Formula, Symmetry, Case, Method, Remark, Result
layered hexagonal (held flat) Al0.67Sc0.33N with Mg on 4.17% of the cation sites and Ti on 4.17% of the cation sites, -, "stress-free, one quasi-random Al28Sc16Ti2Mg2N48 cell", r²SCAN+rVV10, not checked against measurements, lattice constant a 3.449 Å; lattice constant c 4.288 Å
"Al,V-codoped polar orthorhombic ZrO2 (Pca2₁) with 3.12% Al and 3.12% V on the cation sites", -, "σ = 0, single SQS configuration, Zr30AlVO64", r²SCAN+rVV10, not checked against measurements, lattice constant a 5.287 Å; lattice parameter b 5.042 Å; lattice constant c 5.070 Å
"layered hexagonal phase of Zn0.67Mg0.33O with cerium on 2.08% of the cation sites and a compensating cation-vacancy concentration of 2.08% of those sites, constrained to stay flat", -, "σ = 0, single SQS configuration, Zn30Mg16CeO48", r²SCAN+rVV10, not checked against measurements, lattice constant a 3.443 Å; lattice constant c 4.336 Å
"ZnO in the flat-layer P6_3/mmc-type hexagonal structure (planarity imposed), 8.33% of cation sites occupied by Mn", -, "σ = 0, single SQS configuration, Zn44Mn4O48", DFT-PBEsol, not checked against measurements, lattice constant a 3.422 Å; lattice constant c 4.487 Å
zinc blende GaN co-doped with 4.17% Li and 8.33% Si on the cation sites, -, "σ = 0, single SQS configuration, Ga42Si4Li2N48", r²SCAN+rVV10, not checked against measurements, lattice constant a 4.462 Å
NaCl-type AlN with 25% Mg and 8.33% W substitution on the cation sublattice, -, "σ = 0, single SQS configuration, Al32Mg12W4N48", DFT (LDA), not checked against measurements, lattice constant a 4.109 Å
"layered hexagonal phase of Al0.75Sc0.25N with silicon on 6.25% of the cation sites and a compensating cation-vacancy concentration of 2.08% of those sites, constrained to stay flat", -, "Al32Sc12Si3N48 SQS supercell, one configuration, coherent with wurtzite (0001) at -3% biaxial strain", DFT (LDA), not checked against measurements, lattice constant a 3.098 Å; lattice constant c 4.606 Å
"layered hexagonal AlN alloyed with Zn and Hf (8.33% and 8.33% of the cation sublattice, respectively), flat layers imposed", -, "Al40Zn4Hf4N48 SQS supercell, one configuration, coherent with wurtzite (0001) at +1% biaxial strain", DFT-PBEsol, not checked against measurements, lattice constant a 3.201 Å; lattice constant c 4.465 Å
"layered hexagonal AlN alloyed with Ca and Si (16.7% and 16.7% of the cation sublattice, respectively), flat layers imposed", -, "Al32Ca8Si8N48 SQS supercell, one configuration, coherent with wurtzite (0001) at +1% biaxial strain", DFT-r2SCAN, not checked against measurements, lattice constant a 3.217 Å; lattice constant c 4.644 Å
"layered hexagonal AlN alloyed with Mg and Zr (8.33% and 8.33% of the cation sublattice, respectively), flat layers imposed", -, "Al40Mg4Zr4N48 SQS supercell, one configuration, coherent with wurtzite (0001) at +3% biaxial strain", DFT (LDA), not checked against measurements, lattice constant a 3.253 Å; lattice constant c 4.292 Å
Ruddlesden-Popper Sr5Ti4O13 with 1 Sr replaced by La and 1 Ti replaced by Al per 2 formula units, -, "minimum-energy arrangement found, unstressed, space group C2, Ruddlesden-Popper parent axes a ≤ b", DFT (LDA), not checked against measurements; its symmetry isn't settled, a 3.832 Å; b 3.833 Å; lattice parameter c 35.460 Å; V/Z 260.40 Å³; mean metal–anion–metal bridging angle between octahedra 174.4 °
"layered hexagonal AlN alloyed with Mg and V (8.33% and 4.17% of the cation sublattice, respectively), flat layers imposed", -, "σ = 0, single SQS configuration, Al42Mg4V2N48", DFT-PBEsol, not checked against measurements, lattice constant a 3.322 Å; lattice constant c 4.164 Å
Pca2_1 ZrO2 with 12.5 cat.% Al clustered on adjacent cation sites and compensating V_O on 3.12% of O sites, -, "Zr28Al4O62 supercell, cell shape and volume relaxed to zero stress", DFT-HSE06, not checked against measurements, lattice constant a 5.252 Å; lattice parameter b 5.010 Å; lattice constant c 5.051 Å
"(La, Al) co-substituted perovskite BaTiO3 (6 La on Ba sites and 6 Al on Ti sites per 8 formula units)", -, "one quasi-random cell, stress-free, space group Ama2, pseudocubic axes a ≤ b ≤ c", r²SCAN+rVV10, not checked against measurements, a 3.833 Å; b 3.838 Å; lattice parameter c 3.838 Å; V/Z 56.47 Å³; mean metal–anion–metal bridging angle between octahedra 172.8 °; greatest deviation of any interaxial angle from 90° 0.1 °
zinc blende Al0.75Sc0.25N co-doped with 8.33% Ca and 8.33% Hf on the cation sites, -, "σ = 0, single SQS configuration, Al28Sc12Hf4Ca4N48", r²SCAN+rVV10, not checked against measurements, lattice constant a 4.606 Å
"layered hexagonal AlN alloyed with Mg and Si (8.33% and 8.33% of the cation sublattice, respectively), flat layers imposed", -, "Al40Mg4Si4N48 SQS supercell, one configuration, coherent with wurtzite (0001) at -2% biaxial strain", r²SCAN+rVV10, not checked against measurements, lattice constant a 3.047 Å; lattice constant c 4.559 Å
wurtzite ZnO with Ce on 4.17% of the cation sites and compensating vacancies on 4.17% of the cation sites, -, "stress-free, one quasi-random Zn44Ce2O48 cell", DFT-r2SCAN, not checked against measurements, lattice constant a 3.228 Å; lattice constant c 5.246 Å
"(Hf, C)-codoped AlN in the layered hexagonal structure (buckling fixed at zero, 2.08% cation and 2.08% anion substitution, respectively)", -, "σ = 0, single SQS configuration, Al47HfCN47", DFT (LDA), not checked against measurements, lattice constant a 3.287 Å; lattice constant c 4.127 Å
NbAl3, I4/mmm, "D022 structure, under a constant hydrostatic tension of 2 GPa", DFT-r2SCAN, -, a 3.851 Å; lattice parameter c 8.618 Å
polar orthorhombic (Pca21) HfO2 with Al on 6.25% of the cation sites and W on 3.12% of the cation sites, -, "stress-free, one quasi-random Hf29Al2WO64 cell", DFT-r2SCAN, not checked against measurements, lattice constant a 5.262 Å; lattice parameter b 4.996 Å; lattice constant c 5.039 Å
layered hexagonal (held flat) GaN with Sr on 25% of the cation sites and Ti on 25% of the cation sites, -, "stress-free, one quasi-random Ga24Sr12Ti12N48 cell", DFT-r2SCAN, not checked against measurements, lattice constant a 3.571 Å; lattice constant c 4.930 Å
anatase TiO2 co-doped with 3 V and 1 Li on Ti sites per 16 formula units, -, "energetically preferred among sampled configurations, mechanically free, P1 structure, axes a ≤ b of the anatase parent cell", r²SCAN+rVV10, not checked against measurements, a 3.765 Å; b 3.787 Å; lattice parameter c 9.403 Å; V/Z 33.52 Å³; greatest deviation of any interaxial angle from 90° 0.5 °
zinc blende ZnO with Ga on 12.5% of the cation sites and compensating vacancies on 6.25% of the cation sites, -, "stress-free, one quasi-random Zn39Ga6O48 cell", DFT-r2SCAN, -, lattice constant a 4.547 Å
"AlN in the flat-layer P6_3/mmc-type hexagonal structure (planarity imposed), 33.3% of cation sites occupied by Y", -, "Al32Y16N48 SQS supercell, one configuration, coherent with wurtzite (0001) at +2% biaxial strain", DFT (LDA), not checked against measurements, lattice constant a 3.391 Å; lattice constant c 4.638 Å